First-principles data

| Crystal | System | Theory | Remark | Total spin population on the Li atoms [electrons] | Total spin population on the O atoms [electrons] | Total spin population on the Si atoms [electrons] |
|---|---|---|---|---|---|---|
| α-quartz SiO2 | interstitial Li atom, charge state 0, total spin 1/2, approximate point group C1 | HSE06 | this charge is never the stable one; its structure isn't quite that of the measured centre | 0.01 | 0.44 | 0.55 |